Simulation summary

r2SCAN+rVV10 gives C$_{12}$H$_{13}$N$_{3}$O$_{2}$S [P$\bar{1}$] an effective electron mass at 25° to the [1$\bar{1}$$\bar{1}$] direction of 1.3 m_0, an effective electron mass at 17° to the [111] direction of 1.8 m_0 and an effective electron mass at 14° to the [1$\bar{1}$1] direction of 4.2 m_0. r2SCAN shifted to the HSE06 gap gives BaNi2S3 [P41212] a refractive index n (λ → ∞) of 2.65, an ε$_{∞}$ of 7.00, an index of refraction at 589 nm of 2.91, a double refraction at long wavelengths of 0.278, a Δn at 589 nm of 0.414 and an absorption threshold for vertical transitions at α = 1 μm⁻¹ of 2.53 eV. HSE predicts that CuSeO3 [P21/c] has a computed electronic band gap of 3.64 eV. In the lab, CuSeO3 (phase not stated) shows a band gap of 3.9 eV. r²SCAN gives Tl2PaTaO8 [Cmmm] a number of electrons in occupied 5f states per Pa atom of 1.5, a barycentre of the filled part of the Pa 5f band referenced to the valence band edge E$_{v}$ of -1.79 eV, a number of electrons in occupied 5d states per Ta atom of 2.3, a barycentre of the filled part of the Ta 5d band referenced to the valence band edge E$_{v}$ of -3.35 eV, a number of electrons in occupied 2p states per O atom of 4.8 and a barycentre of the filled part of the O 2p band referenced to the valence band edge E$_{v}$ of -2.16 eV. r²SCAN predicts that Mn$_{16}$GeC$_{4}$ [C2/m] has a Mn 3d projected DOS at the Fermi level (states/eV per Mn atom) of 0.43, a Ge 4s projected DOS at the Fermi level (states/eV per Ge atom) of 0.013, a Ge 4p projected DOS at the Fermi level (states/eV per Ge atom) of 0.18 and a C 2p projected DOS at the Fermi level (states/eV per C atom) of 0.085. r2SCAN+rVV10 gives Bi$_{3}$Te$_{2}$Se$_{2}$ [C2/m] an avg. Bader vol. (Bi) of 26.8 Å3, an avg. Bader vol. (Te) of 42.3 Å3 and an avg. Bader vol. (Se) of 32.3 Å3. r2SCAN+U gives Na$_{3}$CoO$_{3}$ [P$\bar{1}$] a maximum local spin magnetic moment μ$_{spin}$ within a sphere of 2.75 μB. r2SCAN+U+rVV10 predicts that NiMn$_{2}$I$_{6}$ [C2/m] has a V/N of 32.7 Å^3/atom.